We ran PBEsol on in-plane B diffusion along the coincidence interface between Cu(111) and Si-terminated 3C-SiC(111) (periodic interface cell with 13:9 surface cells, 13.9° between the lattices, SiC strain -1.4% × -1.4%) (remark: the same calculation in r2SCAN missed its lab check; an idealized interface) and found that its segregation energy from its most stable site in bulk Cu (negative if bound) is -1.01 eV. When diffusion of Hf along the fcc Cu Σ5 (210)[001] symmetric tilt GB is calculated with RPBE (remark: the same calculation in r2SCAN missed its lab check), the segregation energy from its most stable site in bulk Cu (negative if bound) is -0.94 eV. When Mn diffusion along the coincidence interface of Cu(111) with O-terminated α-Al2O3(0001) (periodic interface cell with 13:4 surface cells, 13.9° between the lattices, Al2O3 strain -4.2% × -4.2%) is calculated with RPBE (remark: the same calculation in r2SCAN missed its lab check; an idealized interface; metastable, as the host can rebuild around the defect), the segregation energy from its most stable site in bulk Cu (negative if bound) is -2.55 eV. We ran r2SCAN on diffusion of Hf along the Cu(111)–TaN(0001) coincidence boundary, with Ta-terminated WC-type TaN (periodic interface cell with 4:3 surface cells, 30° between the lattices, TaN strain -0.6% × -0.6%) (remark: this method missed its lab check; an idealized interface) and found that its segregation energy from its most stable site in bulk Cu (negative if bound) is -0.16 eV.